r2SCAN+rVV10 predicts that BiGaGe<sub>2</sub>Te<sub>6</sub> [R3] has a calculated E<sub>g</sub> of 0.78 eV.